When an In atom (bonded to 6 O; 3.05 Å from the defect) at an O vacancy with one H 3.6 Å away (charge -1; as H on metal; the missing O was bonded to 3 In and 1 Ga; the metals nearest to the vacant site are Zn at 1.5 Å, Ga at 1.6 Å, In at 2.5 Å, Zn at 2.8 Å and Zn at 3.5 Å) in amorphous In-Ga-Zn oxide (In:Ga:Zn = 3:1:2) is calculated with HSE06 on r2SCAN geometries (remark: such values missed their lab check, which had only other elements; a learned potential made the glass; it may ionize in a larger cell; metals trap two of the electrons, and in HSE06 such forms are almost never as stable as charge +1), the C_Q(¹¹⁵In) is 274 MHz. We ran r2SCAN with semicore states on an In atom (bonded to 6 O at 2.06 to 2.46 Å) in amorphous oxide of In and Zn in the atomic ratio 5:1 (pristine structure from quench run 3) (remark: such values missed their lab check, which had only other elements; a learned potential made the glass) and found that its C_Q(¹¹⁵In) is 315 MHz.